Calculated properties

[HSE06 on r²SCAN+rVV10 geometries] Ca in place of Ga at the 180° domain wall on (21-30) in wurtzite GaN, an IDB* with a kink every 2½ cells, whose step moves those kinks, charge -1, one defect per 87 Å² of wall (remark: not checked against measurements; uncorrected for its images' field, which can attract the wall): energy barrier for the domain wall to step through the defect in the easier direction = 0.903 eV, ΔE‡ of the domain-wall step through the defect, harder direction = 0.920 eV, highest overall energy barrier for domain-wall motion past the defect in the easier direction = 1.391 eV, Ea for domain-wall motion past the defect (overall, hard direction) = 1.457 eV